4H-silicon carbide (P63mc, #186), Rh incorporated on the Si sublattice, 4H polytype, charge -2, spin 3/2, on the hexagonal site of Si, about C3v symmetry, nucleus: Si with 4 C at 1.82 to 1.90 Å, 3.07 Å from the atom with the most spin, mean of 6 alike; DD-PBE0 on HSE06 geometries (remark: the isotropic part lacks core polarization); isotropic ²⁹Si hyperfine coupling a: -3.29 MHz; axial ²⁹Si hyperfine coupling b (A∥ = a + 2b): 0.22 MHz
diamond cubic silicon (Fd-3m, #227), substitutional S complexed with interstitial F, charge 0, spin 1/2, about Cs symmetry, nucleus: Si with 4 Si at 2.36 to 2.37 Å, 5.88 Å from the atom with the most spin, mean of 3 alike; PBEsol on HSE06 geometries (remark: probably depends on the cell's size; sensitive to the k-mesh; the isotropic part lacks core polarization); isotropic ²⁹Si hyperfine coupling a: -19.6 MHz; axial ²⁹Si hyperfine coupling b (A∥ = a + 2b): -0.25 MHz
α-quartz silica (P3221, #154), As incorporated on the Si sublattice complexed with Sn incorporated on the Si sublattice, charge 0, spin 1/2, about C1 symmetry, nucleus: Si with 4 O at 1.61 to 1.62 Å, 3.15 Å from the atom with the most spin; DD-PBE0 on HSE06 geometries (remark: this charge is never the stable one; the isotropic part lacks core polarization); isotropic ²⁹Si hyperfine coupling a: -18.8 MHz; axial ²⁹Si hyperfine coupling b (A∥ = a + 2b): -3.06 MHz
hafnon (hafnium silicate), B incorporated on the Si sublattice complexed with N incorporated on the O sublattice, charge +3, spin 1/2, about C1 symmetry, nucleus: Si with 4 O at 1.62 to 1.64 Å, 3.06 Å from the atom with the most spin; DD-PBE0 on HSE06 geometries (remark: the isotropic part lacks core polarization); isotropic ²⁹Si hyperfine coupling a: 0.07 MHz; axial ²⁹Si hyperfine coupling b (A∥ = a + 2b): -0.47 MHz
beta-Si3N4 (P63/m), Si on N's site next to Si on N's site, charge -1, spin 1/2, on the N site with 3 Si at a mean 1.73 Å and the N site with 3 Si at a mean 1.73 Å, about C1 symmetry, nucleus: Si with 3 N at 1.75 to 1.81 Å and 1 Si at 2.17 Å, with the most spin; HSE06 (remark: this charge is never the stable one; the isotropic part lacks core polarization); isotropic ²⁹Si hyperfine coupling a: -85.0 MHz; axial ²⁹Si hyperfine coupling b (A∥ = a + 2b): -18.6 MHz
zinc-blende SiGe, Co incorporated on the Si sublattice, an ordered alloy, charge -1, spin 1, about Cs symmetry, nucleus: Si with 4 Ge at 2.39 to 2.41 Å, 3.96 Å from the atom with the most spin; DD-PBE0 on HSE06 geometries (remark: the isotropic part lacks core polarization); isotropic ²⁹Si hyperfine coupling a: -9.22 MHz; axial ²⁹Si hyperfine coupling b (A∥ = a + 2b): -1.21 MHz